First-principles data

Calculations on AgCd₂GaSe₄ (010) [Cm] (slab thickness = 10.4 Å) with PBEsol+D3(BJ) yield an ionization potential of 5.30 eV. Calculations on BaRuV₂O₈ [P3̄m1] with r2SCAN yield a volume of 15.6 Å³/atom. Calculations on Mg₃Pd₄Al₂ [P3̄m1] with SevenNet-0 (machine-learned potential) yield a volume of 15.7 Å³/atom. With PBEsol, we obtain for Zr₅Ti₃Co₂Ag₆ [I4mm] a volume of 17.2 Å³/atom. With PBEsol, we obtain for Co₃Si (100) [I4/mmm] (slab thickness = 3.5 Å) a density of states within about 0.2 eV of the Fermi level of 1.600 states/eV per atom, a spin polarisation near the Fermi level of -62.17 % and a largest spin moment on one atom of 1.777 μB. With r²SCAN+SOC, we obtain for the V_Mo⁰ defect in Nb₃MoN₄ [P6̄m2] (32 atoms/cell) a density of states within about 0.4 eV of the Fermi level of 0.289 states/eV per atom. Calculations on NbVAu [Cmmm] with PET-OMat-S (machine-learned potential) yield a transverse speed of sound in a polycrystal of 2.008 km/s and an elastic Debye temperature of 265.4 K. With vdW-DF-cx, we obtain for a 2D slab of KOsOBr₄ [C2/m] (number of layers: 1) a formation energy of -1.06 eV/atom. With mBEEF, we obtain for the Bi_W defect (next to 4 Mo and 4 W) in TaW₃Mo₂ [P4/mmm] (1-in-12 replacement) a density of states within about 0.4 eV of the Fermi level of 0.558 states/eV per atom. Calculations on Zr2N [P-3m1] with r2SCAN yield a bulk modulus of 153 GPa. With PBEsol, we obtain for Ni₂AgSi [P4/mmm] a formation energy of -0.32 eV/atom. With BEEF-vdW, we obtain for the (100) surface of Fe7Ir [I4/mmm] (10.1 Å film) a work function of 4.93 eV. Calculations on Ga₅PAs₃Sb (112̄0) [R3m] (slab thickness = 4.0 Å) with PBEsol yield an ionization potential of 5.21 eV. With r2SCAN, we obtain for Au₅Sn₂Sb₂ (010) [C2/m] (slab thickness = 6.7 Å) (remark: doubtful: the cells may differ in a second way, such as a distortion that only some of them made, so their differences needn't come from the stated change) a work function of 4.52 eV. Calculations on the Pb_Sn defect (site 1 of 3) in Zn₃Al₂Sn₃N₈ [Pm] (1-in-6 replacement) with r²SCAN+SOC yield a density of states within about 0.4 eV of the Fermi level of 0.133 states/eV per atom. With vdW-DF2, we obtain for the (100) surface of InAl2NP2 [Imm2] (3.8 Å film) a calculated smallest direct gap of 2.726 eV. Calculations on V₄Co₅ (100) [I4/mmm] (slab thickness = 7.6 Å) with GAM yield a density of states within about 0.2 eV of the Fermi level of 1.269 states/eV per atom. With HSE06, we obtain for FrK₂CrO₄ (100) [I4̄2m] (slab thickness = 15.9 Å) a largest spin moment on one atom of 0.854 μB. With r2SCAN, we obtain for Co₃Ni₃Cu [P6₃/m] a magnetic moment of 1.13 μB/atom. With r2SCAN, we obtain for a neutral Si interstitial in SnSi9 [I-4] (30-atom cell, Sn-rich) a formation energy of 4.16 eV. Calculations on Ti₂MoCu [P4/mmm] with EAM (force field) (remark: doubtful: it relaxed to a cell whose proportions differ from the given one's by over 8%) yield a shear modulus (Hill average) of 59.21 GPa, a Young's modulus (Hill average) of 154.9 GPa, an elastic constant C11 of 190.4 GPa, an elastic constant C12 of 107.0 GPa, an elastic constant C13 of 111.6 GPa and an elastic constant C33 of 169.2 GPa. Calculations on Li₂BaSrBi₂ (112̄0) [P3̄m1] (slab thickness = 7.4 Å) with HSE06 yield a calculated band gap of 0.90 eV. With PBEsol, we obtain for the V_Pt⁰ defect (next to 8 Pt, 2 W and 2 Zn) in WPt₆Zn [P4/mmm] (32 atoms/cell) a density of states within about 0.4 eV of the Fermi level of 0.547 states/eV per atom. Calculations on a neutral In-on-Sc antisite (site 3 of 3) in Sc3InAl4N8 [Cm] (32-atom cell, from the pure elements) with r2SCAN yield a formation energy of 4.93 eV. With rMS-RPBEl, we obtain for Ag₅Se (101̄0) [P6̄2m] (slab thickness = 17.5 Å) (remark: doubtful: it includes the strain energy of another functional's geometry) a surface energy of 0.45 J/m2. With SevenNet-0 (machine-learned potential), we obtain for Hg2Zn3S2Te3 [Imm2] a formation energy of -0.40 eV/atom. Calculations on the Sb_Se defect (next to 3 Zr) in ZrPtSe₂Te₂ [P3m1] (1-in-8 replacement) with rVV10 yield a substitution energy of 1.71 eV. Calculations on La₄Ir₈Si₇Ge [I4̄2m] with PET-MAD-S 1.6 (machine-learned potential) yield a transverse speed of sound in a polycrystal of 2.241 km/s and an elastic Debye temperature of 286.6 K. Calculations on Sc₃GaO (101̄0) [P6₃/mmc] (slab thickness = 10.5 Å) with SevenNet-l3i5 (machine-learned potential) yield a surface energy of 1.14 J/m2. With mBEEF, we obtain for a 2D slab of ZrBrCl [P2₁/m] (number of layers: 1) (remark: doubtful) an electron effective mass of 0.63 m_e. With N12, we obtain for the (001) surface of Co2Pt [I41/amd] (11.0 Å film) a magnetic moment of 1.29 μB/atom. Calculations on P substituting for As in As2Te3 [P-1] (1 in 14) with r²SCAN+D3(BJ) yield a calculated widest gap near the Fermi level of 0.614 eV and a calculated gap between filled and empty levels of 0.614 eV. When undoped As2Te3 (C2/m) is measured, the band gap is 1.0 eV (298 K).